* InP [P6_3mc, No. 186], wurtzite, (10-10)[-12-10] shear, all other stress components relaxed: r2SCAN meta-GGA shortest In-P distance (among the unstrained crystal's neighbours, at the highest stress) 2.52 Å, longest In-P distance (among the unstrained crystal's neighbours, at the highest stress) 2.65 Å